Calculated properties

According to PBEsol on HSE06 geometries, the model's 2 O atoms bonded to two Hf and one Si in the amorphous SiO2 on the channel's upper face in a stack of HfO2/SiO2 on Si(110) (remark: atoms' shifts narrowly missed their lab check; one small model of the interface) has an avg. initial-state O 1s CLS w.r.t. the average BE within a-SiO2 on the upper channel face of -0.11 eV, a minimum O 1s core-electron binding energy (CEBE) shift in the initial-state picture, relative to the mean CEBE inside the amorphous SiO2 atop the channel of -0.32 eV and a maximum O 1s BE shift without core-hole relaxation, w.r.t. the mean inside the a-SiO2 on the channel's top side of 0.10 eV. At the r2SCAN on r2SCAN+rVV10 geometries level, a surface Al atom (bonded to 5 O; 1.4 Å below the adsorbate-free surface's top heavy atom) beside intact adsorbed MoF6 on hydroxylated alpha-phase Al2O3 (0001) with 15.3 × 10¹⁴ bridging OH groups per cm² (coverage = 0.73/nm2) (remark: a bond of the surface opens) shows an initial-state Bader charge of Al (no core hole) of 2.50 e and a Q_Bader of Al (final state, incl. core-hole charge) of 2.96 e.